Calculated properties

- K2C2O4 [Pbam]: DFT (r2SCAN) rms displacement at 298 K (K, a) 0.132 Å, rms displacement at 298 K (K, b) 0.133 Å, rms displacement at 298 K (K, c) 0.150 Å, rms displacement at 298 K (C, a) 0.105 Å, rms displacement at 298 K (C, b) 0.105 Å, rms displacement at 298 K (C, c) 0.127 Å
- orthorhombic MnFeP [Pnma]: DFT (r2SCAN) rms displacement at 298 K (Mn, a) 0.075 Å, rms displacement at 298 K (Mn, b) 0.072 Å, rms displacement at 298 K (Mn, c) 0.066 Å, rms displacement at 298 K (Fe, a) 0.059 Å, rms displacement at 298 K (Fe, b) 0.056 Å, rms displacement at 298 K (Fe, c) 0.056 Å
- trigonal O12Rb2TeW3 [#159]: DFT (r2SCAN) rms displacement at 298 K (O, c) 0.117 Å, rms displacement at 298 K (O, perpendicular to c) 0.107 Å
- rhombohedral Cr3GaTe8Zn2 [#166]: r²SCAN+rVV10 rms displacement at 298 K (Zn, c) 0.111 Å, rms displacement at 298 K (Zn, perpendicular to c) 0.108 Å, rms displacement at 298 K (Ga, c) 0.102 Å, rms displacement at 298 K (Ga, perpendicular to c) 0.130 Å, rms displacement at 298 K (Cr, c) 0.089 Å, rms displacement at 298 K (Cr, perpendicular to c) 0.089 Å
- Sr3SmRhO6 [R-3c]: DFT (r2SCAN) rms displacement at 298 K (Sr, c) 0.075 Å, rms displacement at 298 K (Sr, perpendicular to c) 0.076 Å, rms displacement at 298 K (Sm, c) 0.057 Å, rms displacement at 298 K (Sm, perpendicular to c) 0.067 Å, rms displacement at 298 K (Rh, c) 0.052 Å, rms displacement at 298 K (Rh, perpendicular to c) 0.058 Å
- rhombohedral CoGaLa2O6 [#148]: r²SCAN+U rms displacement at 298 K (La, c) 0.070 Å, rms displacement at 298 K (La, perpendicular to c) 0.070 Å, rms displacement at 298 K (Co, c) 0.052 Å, rms displacement at 298 K (Co, perpendicular to c) 0.053 Å, rms displacement at 298 K (Ga, c) 0.059 Å, rms displacement at 298 K (Ga, perpendicular to c) 0.060 Å
- Sr(OH)2 [Pnma]: DFT (r2SCAN) rms displacement at 298 K (Sr, a) 0.097 Å, rms displacement at 298 K (Sr, b) 0.094 Å, rms displacement at 298 K (Sr, c) 0.094 Å, rms displacement at 298 K (O, a) 0.112 Å, rms displacement at 298 K (O, b) 0.120 Å, rms displacement at 298 K (O, c) 0.107 Å
- orthorhombic EuI2 [#62]: r²SCAN+rVV10 rms displacement at 298 K (Eu, a) 0.139 Å, rms displacement at 298 K (Eu, b) 0.135 Å, rms displacement at 298 K (Eu, c) 0.134 Å, rms displacement at 298 K (I, a) 0.133 Å, rms displacement at 298 K (I, b) 0.149 Å, rms displacement at 298 K (I, c) 0.130 Å
- rhombohedral Ba6O18Sc2W3 [#166]: DFT (r2SCAN) rms displacement at 298 K (Ba, c) 0.082 Å, rms displacement at 298 K (Ba, perpendicular to c) 0.080 Å, rms displacement at 298 K (Sc, c) 0.063 Å, rms displacement at 298 K (Sc, perpendicular to c) 0.063 Å, rms displacement at 298 K (W, c) 0.056 Å, rms displacement at 298 K (W, perpendicular to c) 0.057 Å
- monoclinic Gd2Mo3O12: DFT (r2SCAN) rms displacement at 298 K (O, a) 0.106 Å, rms displacement at 298 K (O, b) 0.107 Å, rms displacement at 298 K (O, c) 0.111 Å
- monoclinic BaPt2S4 [#11]: DFT (r2SCAN) rms displacement at 298 K (S, a) 0.095 Å, rms displacement at 298 K (S, b) 0.097 Å, rms displacement at 298 K (S, c) 0.103 Å
- hR24-WB3 [R-3m]: DFT (r2SCAN) rms displacement at 298 K (W, c) 0.041 Å, rms displacement at 298 K (W, perpendicular to c) 0.040 Å, rms displacement at 298 K (B, c) 0.063 Å, rms displacement at 298 K (B, perpendicular to c) 0.054 Å